Computed values

Within PBEsol, a neutral Sc vacancy (11-fold site) in Sc6PdSi2 [P31m] (27-atom cell, from the pure elements) is found to have a formation energy of 2.04 eV.
Mg$_{4}$In$_{3}$ [P6$_{3}$/m, hexagonal] was studied in PBEsol, where its bulk modulus equals 43 GPa.
Sn substituting for Si in Ag2CdSiS4 [Pmn21] (1 in 4) was studied in PBEsol, where its substitution energy equals 1.05 eV.
Within r2SCAN+D3(BJ)-ATM, a neutral magnesium vacancy (site 1 of 3) in Mg$_{3}$Cd$_{5}$Te$_{8}$ [Pm, monoclinic] (32 atoms per supercell) is found to have a net spin moment of the cell of 2 μB and a largest spin moment on one atom of 0.344 μB.
Antimony at the chromium position (site 1 of 2) in Cr$_{3}$C$_{2}$ [Cmcm, orthorhombic] (1 out of 18) was studied in r2SCAN, where its density of states within about 0.4 eV of the Fermi level equals 0.749 states/eV per atom.
Within PET-OMAD-S (machine-learned potential), the (11-20) surface of CaScCu2Ga2 [P-3m1] (4.3 Å film) is found to have a surface energy of 1.30 J/m².
Within PBEsol, CsTl2NbTe3Se [Cm] is found to have a hole mass (harmonic mean over directions) of 0.418 m_e and an energy of mixing from CsTl2NbTe4 and CsTl2NbSe4 in the I-42m structure of -4.628 meV/atom.
Within PBEsol, a neutral cobalt antisite on the manganese site in V$_{2}$MnCo$_{9}$ [P4/mmm, tetragonal] (48 atoms per supercell) is found to have a density of states within about 0.4 eV of the Fermi level of 1.262 states/eV per atom, a spin polarisation near the Fermi level of 13.18 %, a net spin moment of the cell of 8.818 μB and a largest spin moment on one atom of 1.814 μB.
Within r2SCAN, Sr$_{2}$MnO$_{3}$F [P4/nmm, tetragonal] (remark: not the ground state) is found to have a formation energy of -3.01 eV per atom.
Within HSE12s, a (100)-oriented surface of Ag$_{7}$Cu$_{2}$ [C2/m, monoclinic] (film thickness 13.0 Å) is found to have a density of states within about 0.2 eV of the Fermi level of 0.264 states/eV per atom.
Sc$_{3}$Au$_{3}$ZnSn$_{2}$ [Amm2, orthorhombic] was studied in PBEsol, where its formation energy equals -0.71 eV per atom.
A neutral gallium vacancy in Sc$_{4}$RhZnGa$_{2}$ [R$\bar{3}$m, rhombohedral] (supercell size: 32 atoms, reference: pure elements) was studied in r2SCAN-L (remark: doubtful: it includes the strain energy of another functional's geometry), where its formation energy equals 1.81 eV.